According to HSE06 hybrid DFT, a (010)-oriented surface of Ca-Pd-Au compound Ca<sub>6</sub>PdAu<sub>5</sub> (Cmmm) (thickness t = 15.1 Å) (remark: doubtful: it includes the strain energy of another functional's geometry) has a surface energy of 0.62 J m-2. According to BEEF-vdW, a (100)-oriented surface of lanthanum cobalt nickel phosphide LaCoNiP<sub>2</sub> (I-4m2) (thickness t = 7.6 Å) (remark: doubtful: it includes the strain energy of another functional's geometry) has a surface energy of 1.24 J m-2. According to r2SCAN meta-GGA, the (100) surface of BaIrGe (P4/nmm) (4.2 Å film) has a surface energy of 0.85 J m-2. According to DFT (PBEsol), the (101) surface of Fe8Sn (I4/mmm) (12.9 Å film) has a surface energy of 3.01 J m-2. According to optB88-vdW, a (100)-oriented surface of Pd<sub>8</sub>As<sub>2</sub>P (C2/m) (thickness t = 20.2 Å) (remark: doubtful: it includes the strain energy of another functional's geometry) has a surface energy of 1.13 J m-2. At the PBEsol+SOC level, a (100)-oriented surface of Fe-Ir compound Fe<sub>7</sub>Ir (I4/mmm) (thickness t = 4.0 Å) (remark: doubtful: it includes the strain energy of another functional's geometry) shows a surface energy of 2.68 J m-2. At the DFT (PBEsol) level, a (110)-oriented surface of tin cadmium selenide SnCdSe<sub>2</sub> (P4/mmm) (thickness t = 11.6 Å) shows a surface energy of 0.28 J m-2. At the DFT (PBEsol) level, a (100)-oriented surface of Sr-Cu-Ga compound Sr<sub>3</sub>Cu<sub>2</sub>Ga<sub>7</sub> (C2/m) (thickness t = 9.1 Å) shows a surface energy of 0.83 J m-2. According to HSE03, a (11-20)-oriented surface of α-Zr<sub>2</sub>N<sub>2</sub>S (thickness t = 5.4 Å) (remark: doubtful: it includes the strain energy of another functional's geometry) has a surface energy of 1.70 J m-2. At the r2SCAN meta-GGA level, the (110) surface of MgSc2Fe (P4/mmm) (4.4 Å film) (remark: doubtful: the cells may be in different spin or electronic states, so their differences needn't come from the stated change) shows a surface energy of 1.19 J m-2. According to DFT-LDA, a (110)-oriented surface of beryllium hydride BeH<sub>2</sub> (I-42d) (thickness t = 11.1 Å) (remark: doubtful: it includes the strain energy of another functional's geometry) has a surface energy of 1.07 J m-2. At the rev-vdW-DF2 level, a (100)-oriented surface of RuPS (P2<sub>1</sub>/c) (thickness t = 16.0 Å) (remark: doubtful: it includes the strain energy of another functional's geometry) shows a surface energy of 1.55 J m-2. At the SevenNet-0 (machine-learned potential) level, the (110) surface of PtNiCu3 (Imm2) (6.3 Å film) shows a surface energy of 1.41 J m-2. According to r2SCAN meta-GGA, a (11-20)-oriented surface of ruthenium iridium silicide RuIr<sub>2</sub>Si<sub>2</sub> (P-3m1) (thickness t = 11.9 Å) has a surface energy of 2.31 J m-2. According to EAM (force field), the (100) surface of Ag3Al (C2/m) (4.0 Å film) has a surface energy of 1.03 J m-2. According to SOGGA, a (010)-oriented surface of W-Rh compound WRh<sub>2</sub> (Pnma) (thickness t = 6.5 Å) (remark: doubtful: it includes the strain energy of another functional's geometry) has a surface energy of 3.14 J m-2.